Simulation summary

formula & symmetry & case & method & remark & result \\
\hline
Ta2AlC & P63/mmc & Mn on C's site & optB86b-vdW on r2SCAN geometries & not checked against measurements & solution energy of Mn relative to bulk Mn and diamond 5.63 eV \\
amorphous Ga-Zn mixed oxide with a molar Ga-to-Zn ratio of 1:2 & - & O atom (bonded to 1 Ga and 2 Zn at 1.85 to 1.91 Å), sample 4, generated by quenching, no defect introduced & r2SCAN with semicore states & such values missed their lab check; a learned potential made the glass & NQCC C_Q for ¹⁷O 4.87 MHz \\
gas-phase protolytic ligand exchange between ReCl5 and HN(CH3)2 forming Re(N(CH3)2)Cl4 and HCl & - & - & transition-state theory with Eckart tunneling on PBE0-D3(BJ)//ωB97X-D3(BJ) & the same calculation in ωB97M-V missed its lab check on rates; strong spin-orbit coupling is left out & base-10 logarithm of the limiting high-pressure rate constant k_∞ in cm³ molecule⁻¹ s⁻¹ at 100 °C -15.6; base-10 logarithm of the limiting high-pressure rate constant k_∞ in cm³ molecule⁻¹ s⁻¹ at 200 °C -15.4; base-10 logarithm of the limiting high-pressure rate constant k_∞ in cm³ molecule⁻¹ s⁻¹ at 300 °C -15.2; base-10 logarithm of the limiting high-pressure rate constant k_∞ in cm³ molecule⁻¹ s⁻¹ at 400 °C -15.0 \\
reaction Ni(iPr-amd)2(g) + 2 SiH2I2(g) → NiSi2(s) + 2 CH3CH(CH3)NCHCH3(g) + 2 CH3CN(g) + C2H2(g) + 2 H2(g) + 4 HI(g) & - & iPr-amd: N,N'-diisopropylacetamidinate & ωB97M-V with measured sublimation enthalpies and rev-vdW-DF2's formation energy of the solid & this method missed its lab check & ΔH_r at 298 K 5.58 eV \\
uncoated rutile-phase TiO2(110) & - & ordered monolayer of the phosphonic acid C2H7O3P (R-PO(OH)2 → RPO3H* + H*, R = ethyl, H* on a surface anion) & r2SCAN+rVV10 on rev-vdW-DF2 geometries & not checked against measurements; sensitive to the slab's thickness; a small difference, which magnifies errors; at one density or more, not every molecule is bonded to the surface; at one density or more, a proton has passed between the heads, so the equation gives their average form; at one density or more, protons moved, so the layer isn't quite the equation's product & ΔE_rxn per additional molecule for a coverage change from 3.49 to 5.23 nm⁻² (exothermic if negative) -1.1 eV \\
substrate-free Hf0.5Zr0.5O2 film 6 cation layers thick, cut parallel to the (001) plane of the monoclinic P21/c crystal & - & Hf and Zr planes in alternation, 2×1 cell, bare slab, 2 Sc substituted for Hf and 1 O vacancy per 53 Å² cell, dopants at mid-thickness & one-shot HSE06 on r2SCAN+rVV10 orbitals and geometries & not checked against measurements; the k-mesh can miss a band edge & I_P at the higher-vacuum-level face (pre-doping) 8.28 eV; ionisation energy at the face with the lower vacuum level before doping 8.11 eV; E_A at the face with the higher vacuum level prior to doping 3.39 eV; electron affinity at the face with the lower vacuum level before doping 3.21 eV; calculated bandgap (counting any surface states) 4.89 eV \\
cristobalite (α) SiO2(101) holding 4.9 OCH3 per nm² & - & recoil ejection of O from the surface, 1.63 nm² slab at 0 K, O launched at 12.02 eV along the outward normal from 3.31 Å below the top atom, 2 bonds to substrate Si, single run & r2SCAN molecular dynamics & - & ΔE_pot(t = 75.94 fs) 9.89 eV; ΔE_pot(t = 96.94 fs) 9.43 eV; ΔE_pot(t = 119.44 fs) 9.25 eV; ΔE_pot(t = 140.44 fs) 9.77 eV \\
beta-Si3N4 & P63/m, No. 176 & Ta_i center, overall spin moment 0 μB when the defect charge is -1, 1 μB when it is -2, metastable arrangement when it is -1 & DFT-HSE06 & one charge is never the lowest (negative U); a lower electronic state was found; the same atoms are lower as another defect & mass-weighted displacement ΔQ between charge states -1 and -2 1.18 amu^½ Å; maximum atomic displacement between charge states -1 and -2 0.07 angstrom \\
unmodified (001) face of monoclinic-phase ZrO2 & - & etch step CH3Cl(g) → CH3 (on 1 O) + Cl (on 2 Zr) (CH3Cl breaking its C-Cl bond), 1.07 nm² supercell & r2SCAN+rVV10 & the surface is metastable, as it has a lower form & atomic charge of the reacting Zr atom at the transition state from Bader analysis 2.63 e; atomic charge of the reacting O atom at the transition state from Bader analysis -1.21 e; atomic charge of the reacting C atom at the transition state from Bader analysis 0.09 e; atomic charge of the reacting Cl atom at the transition state from Bader analysis -0.55 e \\
ruthenium(0001) carrying a quarter monolayer of oxygen in hcp hollows, (2×2) & - & band of the skeletal bend at N bonded to two C, Ru and Ti (mixed with the Ti-N stretch of N bonded to two C, Ru and Ti; the higher in wavenumber of 2 such; one mode per cell) at the reacting site after the step Ti(NMe2)4 → Ti(NMe2)3* + NMe2*, 1.0 nm² surface cell & DFT-PBEsol & such values missed their lab check in r2SCAN+rVV10; the product may have lower forms & vibrational frequency in the harmonic approximation 490 cm^-1 \\
dissociation of adsorbed WCl6 into adsorbed WCl5 and Cl on W-covered, Si-terminated tetragonal WSi2(112) (18.5 W nm⁻²) & - & supercell area of 1.24 nm² & RPBE//rev-vdW-DF2 & the layer is metastable; only an estimate, as no saddle converged; the clean surface's value is doubtful; it binds differently on the clean surface & transition-state energy relative to that on the clean surface, both referenced to the gas phase -2.63 eV \\
2H-AlN & - & Hf_Al-Hf_Al complex, charge +1, spin 1/2, about Cs symmetry, nucleus: Al with 4 N at 1.85 to 1.90 Å, 3.24 Å from the atom with the most spin & r2SCAN on HSE06 geometries & the isotropic part lacks core polarization & a_iso(²⁷Al) 13.4 MHz; axial part b of the aluminum-27 hyperfine interaction (A∥ = A_iso + 2b) 0.94 MHz \\
bare θ-TaN(0001), ending in Ta & - & etch step CH3F(g) → CH3 (on 3 Ta) + F (on 3 Ta) (CH3F breaking its C-F bond), 0.89 nm² cell & RPBE//r2SCAN+rVV10 & not checked against measurements; a structure isn't fully relaxed; its electronic state is in doubt; the surface is metastable, as it has a lower form & ΔE‡ relative to the adsorbed state 0.69 eV; apparent activation barrier relative to the separated reactants 0.78 eV; reverse activation energy 4.05 eV; overall barrier (largest rise from any state to a later one) 0.78 eV \\
amorphous Al2O3 capped with amorphous HfO2 & - & O atom (bonded to 4 Hf at 2.11 to 2.59 Å; 4.5 Å from the defect's centre; 3.4 Å into the amorphous HfO2 from the other interface) at an O vacancy (charge +1; spin moment 1 μB; 4.1 Å into the amorphous HfO2 from the interface) in a stack & PBEsol ΔSCF on HSE06 geometries & atoms' shifts narrowly missed their lab check; one small model of the interface; includes a wider rearrangement of the stack & O 1s initial-state shift with respect to the average binding energy in the interior of the amorphous HfO2 without the defect 0.05 eV; final-state relaxation component of the oxygen 1s photoemission shift from the average line inside the amorphous HfO2 before the defect is introduced -0.15 eV \\
InN:Sn (P6₃mc) with [Sn] = 8.9×10²⁰ cm⁻³ (2.78% of In sites) & - & periodic charge-neutral doping, pristine r2SCAN lattice constants, SOC not included & LAK on r2SCAN geometries & not checked against measurements & number of conduction electrons per impurity atom 1 \\
HfZrO4 & Pc, No. 7 & Sr_Hf-Va_O complex, polar orthorhombic phase, Hf and Zr in alternate (001) planes, charge -1, spin 1/2, on the O site with 2 Hf and 1 Zr at a mean 2.11 Å, about C1 symmetry, nucleus: Zr with 6 O at 2.03 to 2.24 Å, with the most spin & DD-PBE0 on HSE06 geometries & the isotropic part is numerically unsure by about 3 MHz; the isotropic part lacks core polarization & isotropic hyperfine parameter a for zirconium-91 -102 MHz \\